Computed values

r²SCAN run on Mg₂PdSn₂, thin film exposing the (101) face, thickness ≈ 9 Å, indices referred to the ordered cell, Cd substituted for the outermost Mg finished: work function = 3.96 eV
HSE run on Au₆Cu₅In(001) [No. 10], 13.3 Å thick layer (remark: doubtful: the differences between the cells may be largely numerical noise or rounding) finished: work function = 4.86 eV
HSE run on ZrTaC2, (010) film, about 9 Å thick, with Mo for the outermost Ta (remark: doubtful: this k-mesh is coarse for a metal) finished: work function = 3.46 eV
r²SCAN run on HfTa₂C₂(010) [No. 71], 8.6 Å thick layer finished: work function = 3.74 eV